Calculated properties

Crystal; Space group; Case; Functional; Remark; Result
MoNbN2; Pmma; -; DFT (PBEsol); -; D(E) averaged from about 0.4 eV below to about 0.4 eV above EF 0.417 states/eV per atom
Rh3Sn; P63/mmc; neutral Rh-on-Sn antisite, 24-atom cell; SCAN; -; D(E) averaged from about 0.4 eV below to about 0.4 eV above EF 0.964 states/eV per atom
NiPtF2; R-3m; -; DFT-LDA; -; "D(E) averaged from about 0.4 eV below to about 0.4 eV above EF 0.999 states/eV per atom; spin polarization P close to the Fermi level -19.01 %; largest atomic spin magnetic moment 1.577 Bohr magnetons"
Au2Ti; I4/mmm; Mg_Ti, 11.1% Mg doping; N12; -; "D(E) averaged from about 0.4 eV below to about 0.4 eV above EF 0.727 states/eV per atom; cell spin magnetic moment 0.001 Bohr magnetons; largest atomic spin magnetic moment 0.000 Bohr magnetons"
Al3Ag2La2; C2/m; Ga_Al (5-fold site), 1 out of 12; r2SCAN meta-GGA; -; D(E) averaged from about 0.4 eV below to about 0.4 eV above EF 0.588 states/eV per atom
Ga9ZrSc2; P4/mmm; -; HSE06 hybrid DFT; -; D(E) averaged from about 0.4 eV below to about 0.4 eV above EF 0.310 states/eV per atom
BiSnAg; F-43m; Mg_Ag, 1 out of 8; HSE06 hybrid DFT; -; D(E) averaged from about 0.4 eV below to about 0.4 eV above EF 0.292 states/eV per atom
NiCaBa3; R-3m; Fe_Ni, 1 out of 7; HSE06 hybrid DFT; -; "D(E) averaged from about 0.4 eV below to about 0.4 eV above EF 0.671 states/eV per atom; spin polarization P close to the Fermi level -0.64 %; cell spin magnetic moment 1.808 Bohr magnetons; largest atomic spin magnetic moment 2.840 Bohr magnetons"
V4C3; Cmmm; neutral V vacancy (4-fold site), 28-atom cell; TM; -; D(E) averaged from about 0.4 eV below to about 0.4 eV above EF 0.584 states/eV per atom
Ta2NbV2C5; R-3m; Ge_C (next to 3 Nb and 3 V), 1 out of 20; rev-vdW-DF2; doubtful: the cells may differ in a second way, such as a distortion that only some of them made, so their differences needn't come from the stated change; D(E) averaged from about 0.4 eV below to about 0.4 eV above EF 0.370 states/eV per atom
cubic perovskite NbBaO3; Pm-3m; Na_Nb, 1 out of 8; rMS-RPBEl; doubtful; D(E) averaged from about 0.4 eV below to about 0.4 eV above EF 0.183 states/eV per atom
Rh2CuO4; Fd-3m; F_O, 1 out of 16; HSE06 hybrid DFT; -; "D(E) averaged from about 0.4 eV below to about 0.4 eV above EF 0.041 states/eV per atom; spin polarization P close to the Fermi level -78.07 %; cell spin magnetic moment 3 Bohr magnetons; largest atomic spin magnetic moment 0.708 Bohr magnetons"
Sn2In3PtSr3; P31m; neutral Sn_In, 27 atoms per supercell; WC; -; D(E) averaged from about 0.4 eV below to about 0.4 eV above EF 0.381 states/eV per atom
GaFeMo; P-62m; neutral Va_Mo, 27 atoms per supercell; DFT (PBEsol); -; "D(E) averaged from about 0.4 eV below to about 0.4 eV above EF 0.747 states/eV per atom; spin polarization P close to the Fermi level -0.28 %; cell spin magnetic moment 0.182 Bohr magnetons; largest atomic spin magnetic moment 0.913 Bohr magnetons"
AlInHf6; P4/mmm; neutral Al_Hf (next to 4 Al and 8 Hf), 32 atoms per supercell; r2SCAN+SOC; -; D(E) averaged from about 0.4 eV below to about 0.4 eV above EF 0.829 states/eV per atom
Mo5Nb3CN7; Pm; neutral Va_Nb (site 1 of 3), 32 atoms per supercell; r2SCAN+D3(BJ)-ATM; -; D(E) averaged from about 0.4 eV below to about 0.4 eV above EF 0.298 states/eV per atom
A15 AuTi3; -; Pb_Ti, 1 out of 24; HSE06 hybrid DFT; -; D(E) averaged from about 0.4 eV below to about 0.4 eV above EF 0.657 states/eV per atom
Pt7CaSb2P2; I4/mmm; Pb_Sb, 1 out of 4; r2SCAN meta-GGA; -; D(E) averaged from about 0.4 eV below to about 0.4 eV above EF 0.343 states/eV per atom
Ni9ScGe2; P4/mmm; Sn_Ge, 1 out of 8; AM05; -; D(E) averaged from about 0.4 eV below to about 0.4 eV above EF 0.821 states/eV per atom
FeB4; Pnnm; -; r2SCAN+SOC; -; D(E) averaged from about 0.4 eV below to about 0.4 eV above EF 0.334 states/eV per atom
Co3Pd2; P-6m2; Fe substituting for Co (site 1 of 4), 5.56% Fe; r2SCAN meta-GGA; -; "D(E) averaged from about 0.4 eV below to about 0.4 eV above EF 0.858 states/eV per atom; spin polarization P close to the Fermi level -69.61 %; cell spin magnetic moment 39.79 Bohr magnetons; largest atomic spin magnetic moment 3.228 Bohr magnetons"
Hf3ZnO; Cmcm; -; r2SCAN+rVV10; -; D(E) averaged from about 0.4 eV below to about 0.4 eV above EF 0.538 states/eV per atom
GaIn3Mg4Ba2; P-4m2; neutral B_i, 30 atoms per supercell; HISS; -; D(E) averaged from about 0.4 eV below to about 0.4 eV above EF 0.455 states/eV per atom
Ga5Ba6N; R-3c; neutral O_i, 24 atoms per supercell; r2SCAN+D3(BJ)+SOC; doubtful: the average over energy may be far from the value at the Fermi level itself, and can even change the other way; D(E) averaged from about 0.4 eV below to about 0.4 eV above EF 0.340 states/eV per atom